{"formula": "AgIn", "sg": "Pm, no. 6", "case": "(001) in-plane biaxial strain of +0.8%", "xc": "DFT-LDA", "electronic density of states near the Fermi level (within about 0.2 eV) [states/eV per atom]": 0.314}
{"formula": "Ge7C", "sg": "P-43m", "case": "-1.5% biaxial strain in the (001) plane", "xc": "AM05", "electronic density of states near the Fermi level (within about 0.2 eV) [states/eV per atom]": 0.078}